Task: estimate the LDA+U result for KGeVCl6 [C2] (spins up-up-down-down).
Answer: net spin moment 0.0 μB/atom

Q: What does r²SCAN give for TiFe<sub>4</sub>Zn [F-43m] (+0.8% (110) biaxial strain) (remark: doubtful)?
A: The net spin moment is 1.1 μB/atom.

Task: estimate the WC result for Co<sub>5</sub>Ga [Cmmm] (FM ordering).
Answer: net spin moment 1.1 μB/atom

Q: What does r²SCAN give for UAu<sub>2</sub>Sn [R-3m] (+1.5% uniaxial deformation along [1-100])?
A: The net spin moment is 0.0 μB/atom.

Q: What does DFT-LDA give for FeCoAl2 [P4/mmm] (P4/mmm order with 33% unlike pairs)?
A: The net spin moment is 0.1 μB/atom.

Task: estimate the DFT-LDA result for Co3AlCu3 [Imm2].
Answer: net spin moment 0.6 μB/atom

Task: estimate the DFT-LDA result for V2FeC2 [Cmc21].
Answer: net spin moment 0.2 μB/atom

As measured, Fe3Pt (Cu3Au (L1_2) type, ordered, Pm-3m) has a saturation moment per atom of 2.2 μB (extrapolated to 0 K, magnetization).
Q: What does AM05 give for Fe<sub>3</sub>Pt [P2/m]?
A: The net spin moment is 2.1 μB/atom.

Task: estimate the MS2 result for Hf<sub>2</sub>VSSe<sub>5</sub> [P3m1].
Answer: net spin moment 0.1 μB/atom

Task: estimate the GGA-PBEsol result for Mn<sub>3</sub>Co<sub>4</sub>Ga [P4/mmm].
Answer: net spin moment 1.5 μB/atom

Q: What does N12 give for AgCrTe2 [Cm] (remark: not the ground state)?
A: The net spin moment is 0.0 μB/atom.

Q: What does r²SCAN give for PtPd<sub>2</sub>Ni<sub>4</sub> [R3m] (FM ordering)?
A: The net spin moment is 0.6 μB/atom.